Calculated properties

MoO(SO₄) (space group No. 2) by r2SCAN+U -> Mo 4d electron count per atom (filled states) 3.8, occupied Mo 4d band center relative to the valence band maximum -4.01 eV, S 3p electron count per atom (filled states) 1.2, occupied S 3p band center relative to the valence band maximum -8.45 eV, O 2p electron count per atom (filled states) 4.8, occupied O 2p band center relative to the valence band maximum -4.83 eV
C9H7N7 (space group Pc) by r2SCAN+rVV10 -> C 2p electron count per atom (filled states) 2.7, occupied C 2p band center relative to the valence band maximum -4.84 eV, H 1s electron count per atom (filled states) 0.7, occupied H 1s band center relative to the valence band maximum -6.27 eV, N 2p electron count per atom (filled states) 3.4, occupied N 2p band center relative to the valence band maximum -4.45 eV
Ti3In2Ga (space group Cmmm) by r2SCAN meta-GGA -> Ti 3d electron count per atom (filled states) 2.9, centre of gravity of the occupied Ti 3d states with respect to the Fermi energy -1.33 eV, In 5s electron count per atom (filled states) 1.1, centre of gravity of the occupied In 5s states with respect to the Fermi energy -6.36 eV, In 5p electron count per atom (filled states) 2.4, centre of gravity of the occupied In 5p states with respect to the Fermi energy -3.22 eV
V₆GeP (space group No. 200) by r2SCAN meta-GGA -> P 3p electron count per atom (filled states) 3.8, centre of gravity of the occupied P 3p states with respect to the Fermi energy -4.82 eV
MnV₄O₁₂ (space group No. 5) by r2SCAN+U -> Mn 3d electron count per atom (filled states) 4.7, occupied Mn 3d band center relative to the valence band maximum -4.12 eV, V 3d electron count per atom (filled states) 2.9, occupied V 3d band center relative to the valence band maximum -3.31 eV, O 2p electron count per atom (filled states) 4.7, occupied O 2p band center relative to the valence band maximum -2.41 eV
La₉Mg₅Ni₄ (space group No. 123) by r2SCAN meta-GGA -> La 5d electron count per atom (filled states) 2.5, centre of gravity of the occupied La 5d states with respect to the Fermi energy -1.57 eV, La 4f electron count per atom (filled states) 0.2, centre of gravity of the occupied La 4f states with respect to the Fermi energy -1.23 eV, Ni 3d electron count per atom (filled states) 8.8, centre of gravity of the occupied Ni 3d states with respect to the Fermi energy -1.89 eV
CaIr₂P₂ (space group No. 154) by r2SCAN meta-GGA -> Ir 5d electron count per atom (filled states) 8.0, occupied Ir 5d band center relative to the valence band maximum -3.71 eV, P 3p electron count per atom (filled states) 3.7, occupied P 3p band center relative to the valence band maximum -5.03 eV
TiRuRhSn (space group No. 216) by r2SCAN meta-GGA -> Sn 5s electron count per atom (filled states) 1.3, centre of gravity of the occupied Sn 5s states with respect to the Fermi energy -9.26 eV, Sn 5p electron count per atom (filled states) 2.8, centre of gravity of the occupied Sn 5p states with respect to the Fermi energy -4.60 eV